Simulation summary

| formula | space group | functional | Rb–neighbour distance averaged over the 4 closest atoms [angstrom] | K–neighbour distance averaged over the 4 closest atoms [angstrom] |
|---|---|---|---|---|
| K3RbTa4O12 | C2, no. 5 | GGA-PBEsol | 2.743 | 2.704 |